First-principles data

Q: What does r²SCAN give for a K atom occupying a Ba lattice site in IrNbBa2O6 in Fm-3m, #225 (sublattice concentration 1/8)?
A: The cell parameter a is 8.097 angstrom, the ⟨d_NN⟩ (dopant site, 12-fold coordination) is 2.881 angstrom and the change in cell volume per atom is -0.974 %.